| Formula | System | Method | Remark | Surface density of contacts between the film's Zr and the electrode's Pt [per nm²] | Shortest contact distance between film Zr and electrode Pt atoms [Å] | Average Zr(film)–Pt(electrode) contact distance [Å] |
|---|---|---|---|---|---|---|
| polar orthorhombic Hf0.5Zr0.5O2(111) thin film (space group Pca2_1) with platinum (111) top and bottom electrodes shorted together | 6 cation planes thick, ordered alloy, fcc Pt strained to fit the film, abrupt single-domain model, polarization counted from cubic fluorite, with 1/2 O added for each outermost cation at its top interface, polarized toward the top interface, at the interface that the polarization points toward | r²SCAN+rVV10 | not checked against measurements; an electrode reconstructed; the film became distorted at an interface; the film reconstructed here | 11.0 | 3.28 | 3.49 |